Crystal; System; Method; Remark; Result
Ga(OH)2(H2O)-AsH2 + H2O2 reaction in water (Ga–As bond oxidation, cluster model of GaAs); 1 M etchant, +2 explicit H2O, multi-step oxidation; PBE0-D3(BJ)/SMD//B3LYP-D4; "this method missed its lab check; includes the metal's uptake of water; the metal may hold too few waters"; "Gibbs energy of the reactant complex relative to the separated reactants (25 °C) -8.2 kJ/mol; Gibbs energy of the first transition state relative to the separated reactants (As-O forms, O-O breaks and 2 H transfers, 25 °C) 80.0 kJ/mol; Gibbs energy of the intermediate relative to the separated reactants (with the bond whole and no new group other than water on the metal after the oxidant has split, 25 °C) -282.1 kJ/mol; Gibbs energy of the second transition state relative to the separated reactants (Ga-O forms and Ga-As breaks, 25 °C) -262.8 kJ/mol; Gibbs energy of the product complex relative to the separated reactants (25 °C) -307.9 kJ/mol"
adsorbate-free W (110) facet; "Si atom (bonded to N and 3 C; one of 2 alike) of intact adsorbed SiMe3(NHSiMe3), adsorption density 0.88 nm⁻²"; r2SCAN ΔSCF on r2SCAN+rVV10 geometries; "not checked against measurements; at best metastable, as a reacted form is lower"; "core-level Si 2p3/2 binding-energy shift (relative to Si bonded to N and 3 C in gaseous SiMe3(NHSiMe3), after adding the adsorbate-free surface's work function) 0.20 eV; initial-state part of the Si 2p3/2 shift (relative to Si bonded to N and 3 C in gaseous SiMe3(NHSiMe3), after adding the adsorbate-free surface's work function) 2.05 eV; final-state (screening) part of the Si 2p3/2 shift (relative to Si bonded to N and 3 C in gaseous SiMe3(NHSiMe3), after adding the adsorbate-free surface's work function) -1.85 eV"
vacuum-separated ZrO2 (101) slab containing 8 cation planes and constructed from the non-centrosymmetric orthorhombic structure (space group Pca2_1); polar c axis, 1 O replaced by 2 F apiece on each surface per 37 Å² cell, faces labeled by the as-cut polarization; r2SCAN+rVV10; "not checked against measurements; the film left that phase as it relaxed, and what it became depends on the search"; "mean cation Bader charge in cation layer 7 (counted from the polarization's positive face) 2.68 e; mean cation Bader charge in cation layer 8 (counted from the polarization's positive face) 2.68 e"
metathesis reaction TiBr4 + SiH2Cl2 → TiBr3Cl + SiH2BrCl in the gas phase; -; transition-state theory with Eckart tunneling on ωB97M-V//ωB97X-D3(BJ); not checked against measurements; "log10 of the rate constant in cm³ molecule⁻¹ s⁻¹ (100 °C, high-pressure limit) -29.6; log10 of the rate constant in cm³ molecule⁻¹ s⁻¹ (200 °C, high-pressure limit) -26.4; log10 of the rate constant in cm³ molecule⁻¹ s⁻¹ (300 °C, high-pressure limit) -24.3; log10 of the rate constant in cm³ molecule⁻¹ s⁻¹ (400 °C, high-pressure limit) -22.8"
the reaction CCCCC* → CCCC* + C* on Ru(0001); -; harmonic transition-state theory on rev-vdW-DF2; this method missed its lab check on barriers; "log10 of the forward rate constant in s⁻¹ (200 °C) 2.1; log10 of the forward rate constant in s⁻¹ (300 °C) 4.0; log10 of the forward rate constant in s⁻¹ (400 °C) 5.4; log10 of the backward rate constant in s⁻¹ (300 °C, per site at unit coverages) 2.1"
Sc-doped wurtzite GaN with Sc on 16.7% of cation sites, filling adjacent (0001) planes one after another; Ga40Sc8N48 supercell, zero stress; HSE; -; "lattice constant a 3.235 Å; lattice constant c 5.232 Å"
methylated amorphous SiO2 with 2.8 Si-CH3/nm² and 1.4 OH/nm² (model of SiOCH); HCOOH adsorbed, 1.45 nm² supercell; transition-state theory on r2SCAN+rVV10; "not checked against measurements; one patch of a glass that a learned potential made; the slab may have a lower form"; "Arrhenius activation energy of molecular desorption (250 °C) 0.68 eV; log10 of the prefactor of molecular desorption in s⁻¹ (250 °C) 16.6; log10 of the rate constant of molecular desorption in s⁻¹ (150 °C) 8.5; log10 of the rate constant of molecular desorption in s⁻¹ (250 °C) 10.0; log10 of the rate constant of molecular desorption in s⁻¹ (350 °C) 11.1; log10 of the rate constant of molecular desorption in s⁻¹ (450 °C) 11.8"
fluorinated anatase TiO2(101), with 5.2 terminal F and 5.2 bridging F per nm²; etch step *TiF2 + HCl(g) → *TiF2-Cl + H (on 1 F) (HCl splitting its H-Cl bond), 1.16 nm² surface cell; r2SCAN+rVV10; not checked against measurements; "adsorption energy before reaction (negative if bound) -0.22 eV; energy of the same dissociation (from the separated reactants to its lowest product found, which may be bonded otherwise than in the equation) 0.72 eV"
a-In-Zn-O (cation ratio In:Zn = 5:1); "O atom (bonded to 2 In and 2 Zn; 3.98 Å from the defect) at interstitial H (charge +1; as a hydroxyl; nearest metals In at 2.6 Å, In at 2.7 Å, In at 2.9 Å, In at 3.0 Å and In at 3.2 Å)"; r²SCAN; "such values missed their lab check; a learned potential made the glass"; "quadrupole coupling C_Q of ¹⁷O 2.42 MHz; field-gradient asymmetry η 0.70"
a-Ga-Zn-O (cation ratio Ga:Zn = 1:5); "Zn atom (bonded to 4 O; 3.52 Å from the defect) at an O vacancy holding one H (charge -1; as H on metal; the missing O was bonded to 4 Zn; nearest metals Zn at 1.7 Å, Zn at 2.1 Å, Zn at 2.2 Å, Zn at 2.7 Å and Ga at 3.1 Å)"; LAK on r2SCAN geometries; "such values missed their lab check; a learned potential made the glass; it may ionize in a larger cell; metals trap two of the electrons, and in HSE06 such forms are almost never as stable as charge +1"; quadrupole coupling C_Q of ⁶⁷Zn 18.3 MHz
gaseous BFCl; name: chlorofluoroboron; ωB97M-V//ωB97X-D3(BJ); not checked against measurements; "vertical ionization energy 9.33 eV; vertical electron affinity 0.82 eV; adiabatic electron affinity 1.47 eV; anion vertical detachment energy 2.39 eV"
initial complex formed between MoO2I2 and HCOOH in the gas phase before protolytic cleavage to MoO2(HCOO)I and HI; singlet spin state; ωB97X-D3(BJ); -; "H-I distance (bond that the reaction forms) 4.28 Å; H-I Mayer bond order (bond that the reaction forms) 0.00"